Within SG4, a (11-20) slab of ordered Ga0.5Al0.5P in R-3m, no. 166 (9.6 Å slab) is found to have an E_vac − E_CBM of 4.31 eV.
In replacing Ge (site 8 of 9) in ordered Ge0.5625Si0.4375 in Cm, no. 8 (1 out of 18) was studied in DFT-HSE06 (remark: doubtful: it includes the strain energy of another functional's geometry), where its substitution energy E_sub equals 1.13 eV.
Within LDA+U, a 2D sheet of Ge2AlTaO6 is found to have an E_vac − E_CBM of 3.33 eV.
A (110) slab of Ti2NbRh3 in P4/mmm, no. 123 (6.2 Å slab) was studied in DFT-HSE06, where its calculated band gap Eg equals 0.00 eV.
Within r²SCAN+rVV10, Fe replacing Ge in MnCo2Ge in Fm-3m, no. 225 (1 out of 8) is found to have a DOS near EF (about ±0.4 eV) of 0.389 states/eV per atom, a spin polarization near the Fermi level of 55.31 %, a net magnetic moment of the simulation cell (spin only) of 44.04 Bohr magnetons and a highest spin moment of any atom of 3.228 Bohr magnetons.
Ti3Co2Ru2Al in C2/m was studied in DFT-PBEsol, where its volume equals 13.2 Å³ per atom.
The neutral B interstitial in Rh8Al in I4/mmm, no. 139 (supercell size: 27 atoms, chemical potential limit: Rh-rich) was studied in MACE-MPA-0 (machine-learned potential), where its formation energy equals 0.02 eV.
Within DFT-PBEsol, a (10-10) slab of Sc3ZnAl3Ge2 in P-62m, no. 189 (11.7 Å slab) is found to have a surface energy per unit area of 1.31 J m⁻².